Formula & Space group & Functional & Result & measured \\
\hline
MAX-phase V$_2$GaC & - & DFT-PBEsol & density ρ 6.58 g cm⁻³; decomposition energy (negative if stable) -74 meV/atom; total DOS at the Fermi energy 0.57 per eV per atom & density = 6.39 g/cm³ (theoretical density from lattice parameters) \\
Li$_2$SnS$_3$ & C2/c, no. 15 & DFT-r2SCAN & E$_f$ -1.04 eV atom⁻¹ & - \\
Ti$_3$Ir$_3$Al$_2$ & P4/mmm, no. 123 & DFT-PBEsol & net magnetic moment μ 0.00 μ_B/atom & - \\
Ba$_2$MgH$_6$ & P-3m1, no. 164 & the RPA on formation and cohesion (on r2SCAN's orbitals) & RPA atomization energy per atom 2.66 eV atom⁻¹; RPA formation energy -0.56 eV atom⁻¹ & - \\